Simulation summary

Task: estimate the r²SCAN+rVV10 result for a C atom (in C5H10O2; bonded to 3 H and C; one of 3 alike) of reacted tBuCOOH (turned into C6H13O2 (with CH3 from the slab, on Si)) on amorphous SiO2 (OSiMe3: 2.1 nm⁻², OH: 2.1 nm⁻²) (coverage 0.69 × 10¹⁴ cm⁻²) (remark: one small patch, and a learned potential made the glass; the surface is metastable, as it has a lower form; other products may be lower).
Answer: bonded C–H distance 1.09 angstrom, d_C-C 1.53 angstrom and z coordinate relative to the highest non-hydrogen atom of the slab without adsorbate 1.9 angstrom

Q: What does DD-r²SCAN give for N on O's site next to Ta on Hf's site in monoclinic HfO2 (P21/c) (on the O site with 3 Hf neighbours at a mean 2.08 Å, net spin 1 μB at charge +3 and 0 μB at charge +2, in a metastable form at charge +2) (remark: one charge is never the lowest (negative U); the pair isn't bound at some charges; such values missed their lab check)?
A: The vertical emission energy for radiative capture of an electron by the defect in charge state +3 is 2.97 eV and the vertical photoionization energy for electron emission from charge state +2 is 5.66 eV.